Simulation summary

compound & symmetry & system & method & remark & result \\
\hline
Heusler Ni2NbGa & Fm-3m & r2SCAN structure & DFT-PBEsol & the lattice has imaginary phonons at 295 K in one or more functionals & resistivity–mean free path product, constant-λ approximation 12.6 ×10⁻¹⁶ Ω m² \\
CuBi & Pmma & r2SCAN structure, axes b < a < c & r2SCAN+SOC & without dispersion, so weakly bound layers or chains may lie too far apart & ρ₀λ product along a (constant mean free path approximation) 18.8 ×10⁻¹⁶ Ω m²; ρ₀λ product along b (constant mean free path approximation) 18.2 ×10⁻¹⁶ Ω m²; c-axis ρ₀λ figure of merit in the constant-mean-free-path approximation 225 ×10⁻¹⁶ Ω m²; resistivity × mean free path (constant MFP, based on direction-averaged conductivity) 26.6 ×10⁻¹⁶ Ω m² \\
Ru$_3$Sn$_7$ & Im-3m & DFT-r2SCAN optimised crystal structure & DFT-HSE06 & - & resistivity–mean free path product, constant-λ approximation 25.7 ×10⁻¹⁶ Ω m² \\
L12 Al$_3$Lu & Pm-3m & DFT-r2SCAN optimised crystal structure & DFT-PBEsol & - & resistivity–mean free path product, constant-λ approximation 12.6 ×10⁻¹⁶ Ω m² \\
CaNi2P2 & I4/mmm & r2SCAN structure & LAK & - & ρ₀λ product along a (constant mean free path approximation) 13.7 ×10⁻¹⁶ Ω m²; c-axis ρ₀λ figure of merit in the constant-mean-free-path approximation 10.2 ×10⁻¹⁶ Ω m²; resistivity × mean free path (constant MFP, based on direction-averaged conductivity) 12.3 ×10⁻¹⁶ Ω m² \\
SrAg & Pnma & r2SCAN-optimized geometry with lattice parameters b < c < a & DFT-r2SCAN & - & ρ₀λ product along a (constant mean free path approximation) 20.4 ×10⁻¹⁶ Ω m²; ρ₀λ product along b (constant mean free path approximation) 17.7 ×10⁻¹⁶ Ω m²; c-axis ρ₀λ figure of merit in the constant-mean-free-path approximation 31.7 ×10⁻¹⁶ Ω m²; resistivity × mean free path (constant MFP, based on direction-averaged conductivity) 21.9 ×10⁻¹⁶ Ω m² \\
LiNi$_2$P$_2$ & I4/mmm & DFT-r2SCAN optimised crystal structure & DFT-PBEsol & - & ρ₀λ product along a (constant mean free path approximation) 10.9 ×10⁻¹⁶ Ω m²; c-axis ρ₀λ figure of merit in the constant-mean-free-path approximation 11.7 ×10⁻¹⁶ Ω m²; resistivity × mean free path (constant MFP, based on direction-averaged conductivity) 11.2 ×10⁻¹⁶ Ω m² \\
filled Re3B-type V$_3$PN & - & - & RPBE & not checked against measurements; the phonons aren't converged & ρ₀λ product along a (constant mean free path approximation) 8.95 ×10⁻¹⁶ Ω m²; ρ₀λ product along b (constant mean free path approximation) 17.6 ×10⁻¹⁶ Ω m²; c-axis ρ₀λ figure of merit in the constant-mean-free-path approximation 8.65 ×10⁻¹⁶ Ω m²; directionally averaged resistivity–mean free path product, constant-λ approximation 10.6 ×10⁻¹⁶ Ω m² \\
YAuSi & P63/mmc & r2SCAN structure & DFT-PBEsol & - & ρ₀λ product along a (constant mean free path approximation) 21.2 ×10⁻¹⁶ Ω m²; c-axis ρ₀λ figure of merit in the constant-mean-free-path approximation 15.4 ×10⁻¹⁶ Ω m²; resistivity × mean free path (constant MFP, based on direction-averaged conductivity) 18.8 ×10⁻¹⁶ Ω m² \\
Cu$_2$Sb & P4/nmm & - & r2SCAN+SOC & not checked against measurements & ρ₀λ product along a (constant mean free path approximation) 11.0 ×10⁻¹⁶ Ω m²; c-axis ρ₀λ figure of merit in the constant-mean-free-path approximation 15.0 ×10⁻¹⁶ Ω m²; directionally averaged resistivity–mean free path product, constant-λ approximation 12.0 ×10⁻¹⁶ Ω m² \\
YNiGa$_2$ & Cmcm & at the r2SCAN equilibrium geometry, lattice constants ordered a < c < b & DFT-HSE06 & - & ρ₀λ product along a (constant mean free path approximation) 12.0 ×10⁻¹⁶ Ω m²; ρ₀λ product along b (constant mean free path approximation) 20.9 ×10⁻¹⁶ Ω m²; c-axis ρ₀λ figure of merit in the constant-mean-free-path approximation 23.6 ×10⁻¹⁶ Ω m²; resistivity × mean free path (constant MFP, based on direction-averaged conductivity) 17.3 ×10⁻¹⁶ Ω m² \\
BaPdSi & P2$_1$3 & DFT-r2SCAN optimised crystal structure & r2SCAN+SOC & - & resistivity–mean free path product, constant-λ approximation 46.5 ×10⁻¹⁶ Ω m² \\
SrPt$_2$ & Fd-3m & DFT-r2SCAN optimised crystal structure & DFT-PBEsol & - & resistivity–mean free path product, constant-λ approximation 12.1 ×10⁻¹⁶ Ω m² \\
YCoAl$_2$ & Cmcm & at the r2SCAN equilibrium geometry, lattice constants ordered a < c < b & r2SCAN+SOC & - & ρ₀λ product along a (constant mean free path approximation) 10.6 ×10⁻¹⁶ Ω m²; ρ₀λ product along b (constant mean free path approximation) 19.7 ×10⁻¹⁶ Ω m²; c-axis ρ₀λ figure of merit in the constant-mean-free-path approximation 13.6 ×10⁻¹⁶ Ω m²; resistivity × mean free path (constant MFP, based on direction-averaged conductivity) 13.7 ×10⁻¹⁶ Ω m² \\
LuIr$_3$B$_2$ & P6/mmm & DFT-r2SCAN optimised crystal structure & LAK & - & ρ₀λ product along a (constant mean free path approximation) 24.7 ×10⁻¹⁶ Ω m²; c-axis ρ₀λ figure of merit in the constant-mean-free-path approximation 9.94 ×10⁻¹⁶ Ω m²; resistivity × mean free path (constant MFP, based on direction-averaged conductivity) 16.5 ×10⁻¹⁶ Ω m² \\
Al$_3$Ir & P6$_3$/mmc & DFT-r2SCAN optimised crystal structure & DFT-HSE06 & - & ρ₀λ product along a (constant mean free path approximation) 35.5 ×10⁻¹⁶ Ω m²; c-axis ρ₀λ figure of merit in the constant-mean-free-path approximation 20.9 ×10⁻¹⁶ Ω m²; resistivity × mean free path (constant MFP, based on direction-averaged conductivity) 28.8 ×10⁻¹⁶ Ω m² \\